Computed values

Formula  System  Theory  Remark  Result
Mo_Al near the a-Al$_{2}$O$_{3}$/monolayer MoS$_{2}$ interface  2.0 Å into the amorphous Al2O3 from interface 1, at a site bonded to 4 O  HISS  one site in one model; includes a wider rearrangement of the stack; the defect moves or rebonds away from this site; not converged with the cell's size; the same calculation in HSE06 missed its lab check  (+2/+1) charge transition level above the VBM of monolayer MoS$_{2}$ 1.53 eV
interstitial H near the interface of amorphous SiO2 on monolayer MoS2  0.4 Å into the monolayer MoS2 from interface 1, bonded to 1 O at charge +1, bonded to 1 H at charge -1  TASK  one site in one model; a metastable level in HSE06; includes a wider rearrangement of the stack; its depth differs with its charge; the same calculation in HSE06 missed its lab check  (+1/0) charge transition level above the VBM of monolayer MoS$_{2}$ 1.38 eV